First-principles data

| compound | theory | remark | log10 of an upper bound on the high-pressure rate constant in s⁻¹ at 200 °C | log10 of an upper bound on the high-pressure rate constant in s⁻¹ at 300 °C | log10 of an upper bound on the high-pressure rate constant in s⁻¹ at 400 °C |
|---|---|---|---|---|---|
| gas-phase reaction As(NMe2)2 → As(NMe2) + NMe2 | a collision-limit estimate on CCSD(T)//PBE0-D3(BJ) | not checked against measurements; a ground state's spin is unsure | -7.0 | -2.6 | 0.6 |